Simulation summary

MnFe4Pd11 intermetallic (space group Cm) by PBE → total magnetic moment per atom 1.23 μB per atom
yttrium iron cobalt boride (Y2Fe3Co5B2) (space group P6/mmm) by PBE → total magnetic moment per atom 0.88 μB per atom
PtNi3 (space group R-3m), spins alternating (11-20) planes by PBEsol → total magnetic moment per atom 0.00 μB per atom [expt.: Ni0.75Pt0.25 (alloy): saturation moment per atom = 0.44 μB]
PdNi9Al2 intermetallic (space group P4/mmm), biaxially strained by -3% in the (001) plane by WC (remark: doubtful) → total magnetic moment per atom 0.22 μB per atom
cerium silver copper germanide (CeAgCuGe2) (space group I-4m2), +1% equibiaxial strain in (001), other strain components zero by PBEsol → total magnetic moment per atom 0.15 μB per atom
Pt7FeNi8 intermetallic (space group Fmmm) by revPBE → total magnetic moment per atom 0.68 μB per atom
molybdenum rhenium sulfide (Mo3ReS8) (space group P-6m2), biaxially strained by +1.5% in the (0001) plane by PBE+D3(BJ) → total magnetic moment per atom 0.04 μB per atom
bismuth ruthenium iron oxide (Bi2RuFeO6) (space group C2/m), pressurized to 3 GPa by HSE03 → total magnetic moment per atom 0.60 μB per atom
PdFe intermetallic (space group Pm-3m) by BLYP (remark: not the ground state) → total magnetic moment per atom 1.72 μB per atom [expt.: PdFe (disordered fcc, Fm-3m): saturation moment per atom = 1.5 μB (298 K, atomically disordered)]
perovskite rubidium trifluoromanganate (space group Pm-3m), -4.5% equibiaxial strain in (001), other strain components zero by PBEsol → total magnetic moment per atom 0.00 μB per atom
ScTl3V2O8 (space group P-3m1) by PBE+U → total magnetic moment per atom 0.00 μB per atom
La6Ni6P17 (space group I-43m) by PBE → total magnetic moment per atom 0.00 μB per atom
iron aluminum oxide (FeAlO3) (space group R32) by PBEsol → total magnetic moment per atom 0.00 μB per atom [expt.: FeAlO3 (orthorhombic, Pna21): saturation moment per atom = 0.08 μB (powder, approximate, spontaneous magnetization per Fe)]
rutile molybdenum(IV) oxide by LDA → total magnetic moment per atom 0.41 μB per atom
Fe6PtAu intermetallic (space group P4/mmm), +1.5% strain applied along the [110] axis by AM05 → total magnetic moment per atom 2.03 μB per atom
cubic V4GeS8 by r²SCAN → total magnetic moment per atom 0.31 μB per atom
Ba2ScRuO6 (space group Fm-3m) by PBEsol → total magnetic moment per atom 0.28 μB per atom
iron germanide (Fe7Ge4) (space group P-6m2) by rev-vdW-DF2 → total magnetic moment per atom 1.14 μB per atom
L10 MnGa (space group P4/mmm), biaxially strained by +1.5% in the (001) plane by PBE → total magnetic moment per atom 1.25 μB per atom
Sr5Ni2V3O14 (space group P-3m1) by r²SCAN → total magnetic moment per atom 0.04 μB per atom
copper zinc lead oxide (Cu2ZnPbO4) (space group P-3m1) by PBEsol (remark: doubtful) → total magnetic moment per atom 0.09 μB per atom
bismuth aluminum iron oxide (Bi2AlFeO6) (space group R3), -1.5% strain applied along the [0001] axis by mBJ (remark: not the ground state) → total magnetic moment per atom 0.50 μB per atom
sodium lithium manganese fluoride (Na2LiMnF6) (space group Fm-3m) by PBEsol → total magnetic moment per atom 0.40 μB per atom
NiCoAl (space group F-43m), -2.25% biaxial strain in the (001) plane, other dimensions held by PBEsol → total magnetic moment per atom 0.33 μB per atom
iron nickel boride (FeNiB2) (space group Imma), +4.5% equibiaxial strain in (001), other strain components zero by LDA → total magnetic moment per atom 0.18 μB per atom
lanthanum cobalt copper antimonide (La2CoCuSb4) (space group P-4m2) by LDA → total magnetic moment per atom 0.08 μB per atom
Fe9Si4C2 (space group I-42m) by PBE → total magnetic moment per atom 0.00 μB per atom
CoPt intermetallic (space group P63/mmc) by PBE → total magnetic moment per atom 1.09 μB per atom [expt.: CoPt (tetragonal, P4/mmm): saturation moment per atom = 1.18 μB (low temperature)]
magnesium copper oxide (MgCuO2) (space group Pm) by PBE+U → total magnetic moment per atom 0.25 μB per atom
Sr2MnO4 (space group I4/mmm) by vdW-DF → total magnetic moment per atom 0.00 μB per atom
MoFePt2 (space group Pmmm) by WC → total magnetic moment per atom 0.00 μB per atom
L12 Ni3Mn (space group Pm-3m) by SCAN → total magnetic moment per atom 1.38 μB per atom [expt.: saturation moment per atom = 1.1 μB (Cu3Au(L1_2) type, ordered, extrapolated to 0 K, highest reported value)]